Simulation summary

dielectric-dependent r²SCAN hybrid on r²SCAN geometries gives F substituting for C at an a-type threading edge dislocation (TED) in carborundum (P63mc) (4H crystal, dislocation running along [0001], b = 1/3⟨11-20⟩, plane of glide (1-100), energetically preferred core of those found, line coverage of one defect per 10.1 Å) (remark: the same calculation in r2SCAN missed its lab check in Si; may not be converged with the cell's size; a better reconstructed core would probably bind less) a binding energy to the dislocation (positive = attractive) for a mid-gap Fermi level, charge state 0 at the core and +1 in the bulk of 5.55 eV. r²SCAN ΔSCF predicts that an O atom (neighbours Ga at 1.88 Å (which has 4 O), Ga at 1.90 Å (4 O), Ga at 1.93 Å (4 O); 3.81 Å from the defect) at an O vacancy (charge +2; the missing O was bonded to 3 Ga; nearest metals Ga at 1.7 Å, Ga at 2.1 Å, Ga at 2.2 Å, Ga at 2.5 Å and Ga at 3.3 Å) in a-InGaO (In:Ga = 1:5) (remark: not checked against measurements; a learned potential made the glass; without the cell's charged background, about 0.2 eV higher per unit of positive charge) has an oxygen 1s core-level binding energy minus its mean value in the film without defects of 0.79 eV. optB88-vdW//rev-vdW-DF2 predicts that SiHI2 adsorbate on delta-Ni2Si(100) indexed with b < a < c, Ni termination, precovered with Si at 15.3 nm⁻² (surface cell area 1.05 nm²) (remark: the same calculation in rev-vdW-DF2 missed its lab check on clean surfaces; an adsorbed state may be short-lived) has a ΔE_ads relative to the clean surface (positive = weaker adsorption) of 1.25 eV. harmonic transition-state theory on r²SCAN+rVV10//rev-vdW-DF2 gives the reaction Ru(C6H6)(chd)* + O* → Ru(cyclo[CCHCHCHCHCH])(chd)* + OH* on Ru(10-15) precovered with 5.9 O per nm² (1.69 nm² cell, chd: 1,3-cyclohexadiene) (remark: the same calculation in rev-vdW-DF2 missed its lab check on clean surfaces' barriers; the layer rearranges into a higher form than its reference, and a lower one may exist; an adsorbate's ring lies on the surface, and has nearly left its metal; the search may have missed a lower arrangement of the layer; may be too fast, as any rise to the separated fragments isn't counted) a log10(kf/s⁻¹) at 200 °C, per site at unit coverages of 1.0, a log10(kf/s⁻¹) at 300 °C, per site at unit coverages of 3.2 and a log10(kf/s⁻¹) at 400 °C, per site at unit coverages of 4.7. RPBE ΔSCF on r²SCAN+rVV10 geometries predicts that a C atom (bonded to 3 H and N; C-N 1.44 Å) of intact adsorbed Al(NMe2)3 on adsorbate-free CoSi2(111) cut to expose an intact Si-Co-Si sandwich layer (0.91 nm⁻² coverage) (remark: not checked against measurements; the hole is probably overscreened in this small cell) has a core-level C 1s binding-energy shift (relative to C bonded to 3 H and N in gaseous Al(NMe2)3, after adding the adsorbate-free surface's work function) of -0.72 eV. PBEsol gives the band of the symmetric Co-C stretch of CH bonded to two C and Co (one mode per cell) at the reacting site after the step CoCp(CO)2 → Co(C5H5)(CO)* + CO* on bare Mo(110) (1.1 nm² cell) (remark: not checked against measurements; the product may have lower forms) an infrared band strength per cell for out-of-plane polarisation of 1.3 km/mol. HSE06 on r²SCAN geometries predicts that an extra Al atom in amorphous Ge2As3Se5 (charge +1, mean over cells) (remark: not checked against measurements; a learned potential made the glass; a saddle is unconfirmed; the guest binds to a flaw of the glass in some cells; a lower path may be missing) has an Em for migration 10 Å away from the lowest-energy site of 2.87 eV. PBEsol gives the band of the antisymmetric N-C stretch of CH3 bonded to N (mixed with the rock of CH3 bonded to N; 2 modes per cell) at the reacting site after the step O-SiMe3* + SiH(NMe2)3 → O-SiH(NMe2)2* + SiMe3(NMe2) (earlier: SiMe3(NMe2) binds at O-H and loses NMe2 as HNMe2) on OH-terminated α-cristobalite SiO2(101) with 4.9 single Si-OH groups per nm² (cell area 1.6 nm²) (remark: not checked against measurements; the product may have lower forms) an infrared band strength per cell for out-of-plane polarisation of 24 km/mol. HSE06 gives F_i defect in amorphous Ga-Zn oxide, cation ratio Ga:Zn = 1:2 (Fermi level at the conduction band edge, relative to ½F2) (remark: a learned potential made the glass; not checked against measurements) a std. dev. of formation energy over sites, q = -1 of 0.28 eV. r²SCAN on r²SCAN+rVV10 geometries gives a surface Zr atom (bonded to 6 O, and to Br of the adsorbate; 1.5 Å below the adsorbate-free surface's top heavy atom; one of 2 alike) beside the adsorbed product of the step O-H* + ZrBr4 → O-ZrBr3* + HBr on hydroxylated monoclinic ZrO2(-111) surface (4.5 bridging OH/nm²) (0.75 nm⁻² coverage) (remark: the product may have lower forms) a Q_Bader of Zr (ground state) of 2.63 e, a Bader charge of Zr with the core hole (hole charge included) of 2.67 e and a range (max − min) of Zr 3d5/2 shifts over like atoms in the initial-state approximation of 0.28 eV. G0W0@ωB97X-D3(BJ)//ωB97X-D3(BJ) predicts that gaseous Ta(tBu)F4 (name: (tert-butyl)tetrafluorotantalum) (remark: not checked against measurements) has a binding energy of occupied level 1, counted from the highest, with levels of like energy grouped of 10.4 eV, a binding energy of occupied level 2, counted from the highest, with levels of like energy grouped of 12.6 eV, a binding energy of occupied level 3, counted from the highest, with levels of like energy grouped of 13.8 eV, a binding energy of occupied level 4, counted from the highest, with levels of like energy grouped of 14.1 eV, a binding energy of occupied level 5, counted from the highest, with levels of like energy grouped of 14.2 eV and a binding energy of occupied level 6, counted from the highest, with levels of like energy grouped of 14.4 eV. rev-vdW-DF2//r²SCAN+rVV10 gives the removal of one surface atom as GaF3(g) on GaN(10-10) with 6.1 × 10¹⁴ OH cm⁻² replaced by F, starting from one OH per top Ga and one H per top N (0.99 nm² surface cell) (remark: not checked against measurements; an upper bound) an E_removal (easiest site found, any ligands from the surface) of 6.57 eV. ωB97M-V//ωB97X-D3(BJ) gives the ligand-exchange pathway from RhCl(CO)2 + GeH4 to RhH(CO)2 + GeH3Cl in the gas phase (remark: not checked against measurements) a 298 K reaction enthalpy of 15.0 kJ/mol, a Gibbs free energy of reaction at 100 °C and 1 bar of 6.3 kJ/mol, a Gibbs free energy of reaction at 200 °C and 1 bar of 3.7 kJ/mol, a Gibbs free energy of reaction at 300 °C and 1 bar of 1.0 kJ/mol and a Gibbs free energy of reaction at 400 °C and 1 bar of -1.7 kJ/mol. LAK ΔSCF on r²SCAN geometries predicts that a Ga atom (neighbours O at 1.86, 1.93, 2.01 and 2.02 Å; H at 1.64 Å; nearest metal Zn at 3.11 Å; 1.64 Å from the defect) at interstitial H (charge -1; as H on metal; nearest metals Ga at 1.6 Å, In at 2.2 Å, Zn at 2.6 Å, Zn at 2.7 Å and Ga at 3.6 Å) in a-In–Ga–Zn–O with cation ratio In:Ga:Zn = 1:1:2 (remark: not checked against measurements; a learned potential made the glass; usually not the lowest form at this charge; includes a lasting rearrangement of the glass; without the cell's charged background, about 0.2 eV higher per unit of positive charge) has a gallium 2p core-level binding energy minus its mean value in the film without defects of -0.18 eV. optB88-vdW//rev-vdW-DF2 predicts that AlH2 adsorbed on Al-terminated D023-ZrAl3(110) (remark: the same calculation in rev-vdW-DF2 missed its lab check) has a formation energy from bulk Al and gaseous H2 of -0.42 eV. HSE06 predicts that interstitial Si in rhombohedral Bi2Se3 (R-3m) has a nearest-neighbour Si–Se distance, charge state +4 of 2.25 Å and a nearest-neighbour Si–Se distance, charge state +2 of 2.31 Å. r2SCAN predicts that an O atom (bonded to 2 Ga and 1 Zn; 1.75 Å from the defect) at interstitial H (charge -1; as a hydroxyl; nearest metals Ga at 2.3 Å, Ga at 2.6 Å, Ga at 2.7 Å, Zn at 3.0 Å and Ga at 3.2 Å) in a-GaZnO (Ga:Zn = 5:1) (remark: such values missed their lab check; a learned potential made the glass; metals trap two of the electrons; includes a lasting rearrangement of the glass) has a C_Q(¹⁷O) of -4.35 MHz and an EFG asymmetry parameter η of 0.62. LC-ωPBE-D3(BJ)/SMD//B3LYP-D4 predicts that the aqueous cleavage of the Zn-O bond of Zn(OH)(H2O)2-OIn(OH)2(H2O) (a cluster model of an oxide of In, Ga, Zn or Sn, such as IGZO or ITO) by acid hydrolysis with H3O⁺ (3 extra explicit H2O, [etchant] = 1 M, hydrolysis pathway) (remark: this method missed its lab check; the change with temperature is unreliable; the metal has fewer neighbors than in many solids, so may react far more easily than its film; the metal may hold too few waters; ωB97M-V's barriers on metals are below measured ones; forms with a further bridge, which can be much lower, were left out) has a lg(k/s⁻¹) per bond from Eyring theory at 80 °C and c(etchant) = 1 mol/L of 8.8 and a lg(k/s⁻¹) per bond from Eyring theory at 160 °C and c(etchant) = 1 mol/L of 9.4. harmonic transition-state theory on optB88-vdW//rev-vdW-DF2 predicts that the dissociation of adsorbed CH3NC(CH3)O into adsorbed CH3C(O)NCH2 and H on Cu(111) (remark: the same calculation in rev-vdW-DF2 missed its lab check on barriers) has a log10 k_fwd (s⁻¹) at 200 °C of -1.7, a log10 k_fwd (s⁻¹) at 300 °C of 0.8, a log10 k_fwd (s⁻¹) at 400 °C of 2.5 and a log10 of the reverse rate constant in s⁻¹ at 300 °C, per site at unit coverages of 7.8. RPBE//rev-vdW-DF2 gives the reaction Al(CH3)* → Al* + CH3* on Al/Ir-terminated IrAl(110) precovered with 9.8 Al per nm² (surface cell area 1.02 nm²) (remark: this method puts whole depositions too far uphill; an adsorbed state may be short-lived; the search may have missed a lower arrangement of the layer) a reaction energy relative to isolated adsorbed species, without coadsorbate interactions of -0.28 eV. r2SCAN gives a Ga atom (bonded to 4 O; to 5 O without the defect; 2.19 Å from the defect) at an O vacancy holding two H (charge 0; as two H on metals; the missing O was bonded to 3 Ga; nearest metals Ga at 1.9 Å, Ga at 2.2 Å, Ga at 2.6 Å, Ga at 2.7 Å and Ga at 2.9 Å) in glassy Ga2O3 (remark: such values missed their lab check; a learned potential made the glass) a ⁷¹Ga NMR quadrupolar coupling parameter C_Q of 28.3 MHz and an EFG asymmetry parameter η of 0.13. r²SCAN+rVV10 gives the etch step *Ga + *AsH2 + HBr(g) → *Ga-Br + AsH3(g) (HBr turning AsH2 into AsH3, with its Br going to Ga; once the site has reacted with 2 HBr) on clean (110) facet of In0.5Ga0.5As (1.46 nm² surface cell) (remark: the alloy is an ordered stand-in) a Δμ⊥ per cell (initial surface → TS, outward positive) of -0.07 e Å and a change in supercell dipole along the outward surface normal, from the pre-reaction surface to the post-reaction surface free of gaseous products of -0.21 e Å. r²SCAN+rVV10//rev-vdW-DF2 gives the decomposition of SiH2Cl2* to SiHCl2* + H* over Ni/Si-terminated NiSi(111) in the presence of coadsorbed CO (8.6 nm⁻²) (surface cell area 1.16 nm²) (remark: not checked against measurements; the surface itself rearranges; the layer rearranges into a higher form than its reference, and a lower one may exist) a reaction energy relative to isolated adsorbed species, without coadsorbate interactions of -0.05 eV. r2SCAN gives α-Ga2O3 in space group R-3c with W on 1.56% of its Ga sites, N(W) = 6.5×10²⁰ cm⁻³ (without spin-orbit coupling, periodic arrangement of neutral dopant atoms, undoped bulk r2SCAN cell dimensions) (remark: not checked against measurements) a calculated mean energy of the majority-spin in-gap impurity band above the valence band maximum of 3.45 eV, a calculated energy of the in-gap impurity band bottom in the majority-spin channel with respect to the valence band edge of 3.45 eV, a calculated highest energy of the dopant-induced gap band in the majority spin channel with respect to the VBM of 3.45 eV, an in-gap impurity band filling (majority spin) of 100 %, a W character of the majority-spin in-gap impurity band of 78 % and an in-gap IB weight on the NN atoms of W (majority spin, ↑) of 12 %.